Calculated properties

- tetragonal AgHBr2 in I4/mcm, tetragonal: HSE06 density 5.235 g/cm³, mean distance to the nearest neighbour 2.051 Å, lattice constant a 6.997 Å, lattice constant c 6.963 Å, mean distance from the Ag site to its 8 nearest neighbours 3.124 Å